We ran HSE06, as a correction to r2SCAN+rVV10 on the (001) surface plane of HgZn15Ga2Al2S16Cl12 [#81] and found that its IP (HSE06, most stable facet) is 6.65 eV and its HSE06 electron affinity is 3.93 eV.
When rocksalt lanthanum monoxide [#225] is calculated with r2SCAN meta-GGA, the volume per atom is 17.0 Å³ per atom.
When WSi2N4 [#194] is calculated with r2SCAN meta-GGA, the mass density is 6.71 g/cm3, the decomposition energy ΔEd (compound minus competing phases) is -74 meV atom⁻¹ and the crystal binding energy relative to isolated atoms is 6.32 eV atom⁻¹.
We ran r2SCAN meta-GGA on Fe3NiPt2 [C2/m] and found that its E_f is -0.21 eV atom⁻¹.
We ran a learned potential (on structures that it relaxed and DFT didn't) on cadmium zinc oxide (CdZnO2) [#122] (ion: O, by: vacancy, directions: 3) and found that its ML-potential V_O diffusion barrier E_mig for transport in all three directions is 0.89 eV.
We ran DD-r2SCANH with spin-orbit coupling on HgIn2GaSnP5 [#4] and found that its calculated electronic band gap is 1.27 eV.
We ran r2SCAN+rVV10, quasi-harmonic to first order on CsCuTeS7 [#4] and found that its average linear CTE at 300 K (r2SCAN) is 39.3 ppm/°C, its thermodynamic Gruneisen parameter γth at T = 300 K from the r2SCAN meta-GGA is 0.95 and its constant-volume thermal pressure coefficient at 300 K from the r2SCAN functional is 1.26 MPa/K.
When CaCd(AsO4)(OH) [P212121] is calculated with r2SCAN meta-GGA, the mass density is 4.58 g/cm3, the decomposition energy ΔEd (compound minus competing phases) is 20 meV atom⁻¹ and the crystal binding energy relative to isolated atoms is 4.37 eV atom⁻¹.
When intermetallic HoPt [#62] is calculated with r2SCAN meta-GGA, the mass density is 13.94 g/cm3, the decomposition energy ΔEd (compound minus competing phases) is -95 meV atom⁻¹ and the density of states at the Fermi level is 0.52 per eV per atom.
We ran r2SCAN meta-GGA on the (40-1) surface plane of scandium hafnium nitride (ScHf5N3) [#12] and found that its surface energy σ is 2.08 J/m².
When ThAsS [#129] is calculated with r2SCAN meta-GGA, the rigidity modulus is 52 GPa and the tensile modulus is 134 GPa.
When Y4Pa3As7 [I4/mmm] is calculated with r2SCAN meta-GGA (remark: the magnetic order is undecided), the maximum local magnetic moment is 0.47 μ_B, the spontaneous magnetization is 0.05 T, the absolute spin polarisation at the Fermi level is 3 % and the energy change from FM to the most stable non-FM ordering is 1 meV per magnetic atom.